Simulation summary

Compound, Symmetry, System, Theory, Remark, Result
MnTe, P63/mmc, +0.5% biaxial strain in the (11-20) plane, MACE-MPA-0 (machine-learned potential), -, E(ε) − E(0) 0.184 meV per atom; avg. in-plane stress (+ = tension) 0.246 GPa
SrHfNi₂Sb₂, R3m, +1% [1-100] uniaxial strain, DFT-PBEsol, -, average Poisson strain -0.343 %
wurtzite SiGe, P63mc, -, DFT-HSE06, -, calculated E_g^dir 1.116 eV
elpasolite Rb₂NaYF₆, Fm-3m, -, DFT-PBE, -, G_H 18.78 GPa; Hill-averaged Young's modulus 47.54 GPa; elastic tensor component C11 63.42 GPa; elastic tensor component C12 19.06 GPa; elastic tensor component C44 16.80 GPa
ordered Mg₀.₅Cd₀.₅Se, P3m1, -, DFT-PBEsol, doubtful, "relative permittivity ε_r (electronic contribution, averaged over directions) 5.999; n_avg (long-wavelength limit, mean over directions) 2.449"
4H-Ge, P63/mmc, +2.25% biaxial strain in the (0001) plane, PBE+rVV10L, -, avg. in-plane stress (+ = tension) 2.945 GPa
InSbSe₂Te, R3m, lattice parameters set to BiSbSe₂Te values, DFT (LDA), -, frequency of the lowest Γ-point optical mode (negative values denote imaginary frequencies) 40.98 1/cm
Co₂Cu, I4/mmm, -, WC, -, electronic DOS in a window of about ±0.2 eV centered on the Fermi energy 0.958 states/eV per atom; mean Fermi speed 3.370 10⁵ m/s; spin polarisation near the Fermi level -66.60 %; largest single-site spin moment (m_max) 1.606 Bohr magnetons